{"compound": "Si-N cleavage reaction in silicon nitride wet etching by aqueous H2F3⁻ (model cluster Si(NHSiH3)2(NH2)-NHSiH3)", "system": "3 added explicit waters, c(etchant) = 1 mol/L, along the associative path", "method": "ωB97M-V/SMD//B3LYP-D4", "remark": "this method missed its lab check; probably overstates the barrier, as another protonated group would leave first; ωB97M-V's Si-N barriers are far below those from measured etch rates", "ΔE‡_elec(gas) contribution to ΔG‡ (25 °C) [kJ/mol]": 43.7, "implicit solvation contribution to the free energy barrier at 25 °C [kJ/mol]": 2.9, "contribution of the zero-point energy change to the free energy of activation at 25 °C [kJ/mol]": -2.7, "finite-temperature enthalpy correction to the Gibbs free energy barrier (without ZPVE) at 25 °C [kJ/mol]": 1.7, "-TΔS term in the Gibbs free energy barrier at 25 °C [kJ/mol]": -5.6}
{"compound": "the aqueous cleavage of the Si-O bond of Si(OH)3-OAs(OH)2 (a cluster model of arsenic-doped oxide) by HO2⁻ (keeping its O-O bond)", "system": "3 further explicit waters, etchant at 1 mol/L, associative path", "method": "ωB97M-V/SMD//B3LYP-D4", "remark": "this method missed its lab check", "ΔE‡_elec(gas) contribution to ΔG‡ (25 °C) [kJ/mol]": 104.3, "implicit solvation contribution to the free energy barrier at 25 °C [kJ/mol]": -53.5, "contribution of the zero-point energy change to the free energy of activation at 25 °C [kJ/mol]": -7.3, "finite-temperature enthalpy correction to the Gibbs free energy barrier (without ZPVE) at 25 °C [kJ/mol]": 3.5, "-TΔS term in the Gibbs free energy barrier at 25 °C [kJ/mol]": -7.7}
{"compound": "wet-etch step in which aqueous OH⁻ breaks the Si-N bond of the SiCN cluster model Si(OH)3-N(CH3)SiH3", "system": "3 added explicit waters, c(etchant) = 1 mol/L, along the associative path", "method": "ωB97M-V/SMD//B3LYP-D4", "remark": "this method missed its lab check; ωB97M-V's Si-N barriers are far below those from measured etch rates", "ΔE‡_elec(gas) contribution to ΔG‡ (25 °C) [kJ/mol]": 34.0, "implicit solvation contribution to the free energy barrier at 25 °C [kJ/mol]": 20.3, "contribution of the zero-point energy change to the free energy of activation at 25 °C [kJ/mol]": -0.7, "finite-temperature enthalpy correction to the Gibbs free energy barrier (without ZPVE) at 25 °C [kJ/mol]": -2.8, "-TΔS term in the Gibbs free energy barrier at 25 °C [kJ/mol]": 7.7}
{"compound": "HCl-induced Ge–Cl bond rupture in Ge(OH)3-Cl in aqueous media", "system": "associative reaction path, 1 M etchant as a preformed complex, 3 added explicit waters", "method": "ωB97M-V/SMD//B3LYP-D4", "remark": "this method missed its lab check", "ΔE‡_elec(gas) contribution to ΔG‡ (25 °C) [kJ/mol]": -123.0, "implicit solvation contribution to the free energy barrier at 25 °C [kJ/mol]": 83.6, "contribution of the zero-point energy change to the free energy of activation at 25 °C [kJ/mol]": 12.6, "finite-temperature enthalpy correction to the Gibbs free energy barrier (without ZPVE) at 25 °C [kJ/mol]": 0.6, "-TΔS term in the Gibbs free energy barrier at 25 °C [kJ/mol]": 51.4}
{"compound": "aqueous cleavage of the Si-O bond of Si(OH)3-OPO(OH)2 (a cluster model of phosphosilicate glass) by HF with HCl", "system": "associative reaction path, 1 M etchant as a preformed complex, 3 added explicit waters", "method": "ωB97M-V/SMD//B3LYP-D4", "remark": "this method missed its lab check", "ΔE‡_elec(gas) contribution to ΔG‡ (25 °C) [kJ/mol]": 43.6, "implicit solvation contribution to the free energy barrier at 25 °C [kJ/mol]": -17.2, "contribution of the zero-point energy change to the free energy of activation at 25 °C [kJ/mol]": 8.1, "finite-temperature enthalpy correction to the Gibbs free energy barrier (without ZPVE) at 25 °C [kJ/mol]": -4.2, "-TΔS term in the Gibbs free energy barrier at 25 °C [kJ/mol]": 9.6}
{"compound": "the aqueous cleavage of the Sc-O bond of ScF2(H2O)-OSc(OH)2(H2O) (a cluster model of Sc2O3) by HF", "system": "3 further explicit waters, etchant at 1 mol/L, a path on which the metal first binds the new group", "method": "ωB97M-V/SMD//B3LYP-D4", "remark": "this method missed its lab check; the metal has fewer neighbors than in many solids, so may react far more easily than its film; the metal may hold too few waters; ωB97M-V's barriers on metals are below measured ones; forms with a further bridge, which can be much lower, were left out", "ΔE‡_elec(gas) contribution to ΔG‡ (25 °C) [kJ/mol]": 29.2, "implicit solvation contribution to the free energy barrier at 25 °C [kJ/mol]": 20.6, "contribution of the zero-point energy change to the free energy of activation at 25 °C [kJ/mol]": -3.8, "-TΔS term in the Gibbs free energy barrier at 25 °C [kJ/mol]": 5.7}
{"compound": "oxidation of the Si-C bond in Si(OH)F2-CH3 (a low-k organosilicate cluster model) by HO2⁻ in aqueous solution", "system": "stepwise oxidation mechanism, 3 additional explicit waters, etchant concentration 1 mol/L", "method": "ωB97M-V/SMD//B3LYP-D4", "remark": "this method missed its lab check; probably too high, as this functional overestimates saddles with a long O-O bond", "ΔE‡_elec(gas) contribution to ΔG‡ (25 °C) [kJ/mol]": 132.0, "implicit solvation contribution to the free energy barrier at 25 °C [kJ/mol]": -11.0, "contribution of the zero-point energy change to the free energy of activation at 25 °C [kJ/mol]": -6.9, "finite-temperature enthalpy correction to the Gibbs free energy barrier (without ZPVE) at 25 °C [kJ/mol]": -0.7, "-TΔS term in the Gibbs free energy barrier at 25 °C [kJ/mol]": 3.6}
{"compound": "aqueous Si–Ge oxidation reaction between H2SO5 and the SiH2(OH)–GeH3 molecular cluster model of SiGe", "system": "multi-step oxidation pathway, 3 extra explicit waters, 1 mol L⁻¹ pre-associated etchant", "method": "ωB97M-V/SMD//B3LYP-D4", "remark": "this method missed its lab check; a lower path may exist; ωB97M-V's barriers for Ge and SiGe are far above those from measured etch rates", "ΔE‡_elec(gas) contribution to ΔG‡ (25 °C) [kJ/mol]": 33.9, "implicit solvation contribution to the free energy barrier at 25 °C [kJ/mol]": -2.7, "contribution of the zero-point energy change to the free energy of activation at 25 °C [kJ/mol]": 6.9, "finite-temperature enthalpy correction to the Gibbs free energy barrier (without ZPVE) at 25 °C [kJ/mol]": -0.9, "-TΔS term in the Gibbs free energy barrier at 25 °C [kJ/mol]": 54.0}
{"compound": "Si–O bond-breaking reaction of H3PO4 with the titanium silicate cluster SiF3-OTi(OH)3 in water", "system": "3 added explicit waters, c(etchant) = 1 mol/L, along the associative path", "method": "ωB97M-V/SMD//B3LYP-D4", "remark": "this method missed its lab check; the vibrations don't confirm a saddle; the metal has fewer neighbors than in many solids, so may react far more easily than its film; the metal may hold too few waters; forms with a further bridge, which can be much lower, were left out", "ΔE‡_elec(gas) contribution to ΔG‡ (25 °C) [kJ/mol]": -20.7, "implicit solvation contribution to the free energy barrier at 25 °C [kJ/mol]": 73.9, "contribution of the zero-point energy change to the free energy of activation at 25 °C [kJ/mol]": -4.3, "finite-temperature enthalpy correction to the Gibbs free energy barrier (without ZPVE) at 25 °C [kJ/mol]": 1.3, "-TΔS term in the Gibbs free energy barrier at 25 °C [kJ/mol]": -2.6}
{"compound": "wet chemical oxidation of the Si-Si bond of Si(SiH3)(OH)2-SiH3 (Si cluster model) with aqueous H2O2", "system": "stepwise oxidation mechanism, 6 additional explicit waters, etchant concentration 1 mol/L", "method": "ωB97M-V/SMD//B3LYP-D4", "remark": "this method missed its lab check", "ΔE‡_elec(gas) contribution to ΔG‡ (25 °C) [kJ/mol]": 11.5, "implicit solvation contribution to the free energy barrier at 25 °C [kJ/mol]": 18.6, "contribution of the zero-point energy change to the free energy of activation at 25 °C [kJ/mol]": 1.2, "finite-temperature enthalpy correction to the Gibbs free energy barrier (without ZPVE) at 25 °C [kJ/mol]": -2.5, "-TΔS term in the Gibbs free energy barrier at 25 °C [kJ/mol]": 59.1}
{"compound": "aqueous oxidation of the Ge-Si bond of Ge(OH)-Si at a corner of a ten-atom cage cut from silicon and capped with H, as on a (111) face, with Si elsewhere (a cluster model of SiGe) by HO2⁻", "system": "stepwise oxidation mechanism, 3 additional explicit waters, etchant concentration 1 mol/L", "method": "ωB97M-V/SMD//B3LYP-D4", "remark": "this method missed its lab check; ωB97M-V's barriers for Ge and SiGe are far above those from measured etch rates", "ΔE‡_elec(gas) contribution to ΔG‡ (25 °C) [kJ/mol]": 31.8, "implicit solvation contribution to the free energy barrier at 25 °C [kJ/mol]": -0.1, "contribution of the zero-point energy change to the free energy of activation at 25 °C [kJ/mol]": -3.6, "finite-temperature enthalpy correction to the Gibbs free energy barrier (without ZPVE) at 25 °C [kJ/mol]": -1.1, "-TΔS term in the Gibbs free energy barrier at 25 °C [kJ/mol]": 3.4}
{"compound": "the aqueous oxidation of the Si-Ge bond of SiH(OH)2-GeH3 (a cluster model of SiGe) by ClO⁻", "system": "3 further explicit waters, etchant at 1 mol/L, multistep oxidation", "method": "ωB97M-V/SMD//B3LYP-D4", "remark": "this method missed its lab check; only the oxidant's O transfer was searched, and its Cl transfer may be much faster; ωB97M-V's barriers for Ge and SiGe are far above those from measured etch rates", "ΔE‡_elec(gas) contribution to ΔG‡ (25 °C) [kJ/mol]": -86.1, "implicit solvation contribution to the free energy barrier at 25 °C [kJ/mol]": 51.4, "contribution of the zero-point energy change to the free energy of activation at 25 °C [kJ/mol]": 11.5, "finite-temperature enthalpy correction to the Gibbs free energy barrier (without ZPVE) at 25 °C [kJ/mol]": -2.1, "-TΔS term in the Gibbs free energy barrier at 25 °C [kJ/mol]": 60.0}
{"compound": "oxidation of GeH3-SiH3 (cluster model of SiGe) at the Ge-Si bond by CH₃CO₃H in the presence of HF in water", "system": "one-step oxidation by 1 molar preassociated etchant with 3 added explicit waters", "method": "ωB97M-V/SMD//B3LYP-D4", "remark": "this method missed its lab check; ωB97M-V's barriers for Ge and SiGe are far above those from measured etch rates", "ΔE‡_elec(gas) contribution to ΔG‡ (25 °C) [kJ/mol]": 114.4, "implicit solvation contribution to the free energy barrier at 25 °C [kJ/mol]": -41.9, "contribution of the zero-point energy change to the free energy of activation at 25 °C [kJ/mol]": -1.2, "finite-temperature enthalpy correction to the Gibbs free energy barrier (without ZPVE) at 25 °C [kJ/mol]": 0.7, "-TΔS term in the Gibbs free energy barrier at 25 °C [kJ/mol]": 48.3}
{"compound": "Si–As bond cleavage in SiF3–AsH2 (cluster model of As-doped Si) by aqueous HF2⁻", "system": "3 added explicit waters, c(etchant) = 1 mol/L, along the associative path", "method": "ωB97M-V/SMD//B3LYP-D4", "remark": "this method missed its lab check; rough, as its top isn't a saddle", "ΔE‡_elec(gas) contribution to ΔG‡ (25 °C) [kJ/mol]": -24.0, "implicit solvation contribution to the free energy barrier at 25 °C [kJ/mol]": 4.4, "contribution of the zero-point energy change to the free energy of activation at 25 °C [kJ/mol]": 3.5, "finite-temperature enthalpy correction to the Gibbs free energy barrier (without ZPVE) at 25 °C [kJ/mol]": 2.4, "-TΔS term in the Gibbs free energy barrier at 25 °C [kJ/mol]": 46.0}
{"compound": "hydrolysis of the Si-Si bond in SiF3-Si(OH)3 (a cluster model of silicon) in aqueous solution", "system": "neat H₂O, associative path, 3 added explicit H₂O", "method": "ωB97M-V/SMD//B3LYP-D4", "remark": "this method missed its lab check", "ΔE‡_elec(gas) contribution to ΔG‡ (25 °C) [kJ/mol]": 20.7, "implicit solvation contribution to the free energy barrier at 25 °C [kJ/mol]": 12.7, "contribution of the zero-point energy change to the free energy of activation at 25 °C [kJ/mol]": 7.5, "finite-temperature enthalpy correction to the Gibbs free energy barrier (without ZPVE) at 25 °C [kJ/mol]": -3.8, "-TΔS term in the Gibbs free energy barrier at 25 °C [kJ/mol]": 50.9}
{"compound": "Ta–N bond breaking by HF2⁻(aq) in the TaO(OH)2-NHTaO(OH)2 cluster model of an oxidized Ta nitride surface", "system": "with 3 extra explicit water molecules and 1 M etchant, route where the new group first attaches to the metal", "method": "ωB97M-V/SMD//B3LYP-D4", "remark": "this method missed its lab check; the metal has fewer neighbors than in many solids, so may react far more easily than its film; the metal may hold too few waters; ωB97M-V's barriers on metals are below measured ones; forms with a further bridge, which can be much lower, were left out", "ΔE‡_elec(gas) contribution to ΔG‡ (25 °C) [kJ/mol]": 60.0, "implicit solvation contribution to the free energy barrier at 25 °C [kJ/mol]": -9.6, "contribution of the zero-point energy change to the free energy of activation at 25 °C [kJ/mol]": -3.8, "finite-temperature enthalpy correction to the Gibbs free energy barrier (without ZPVE) at 25 °C [kJ/mol]": 0.3, "-TΔS term in the Gibbs free energy barrier at 25 °C [kJ/mol]": -1.0}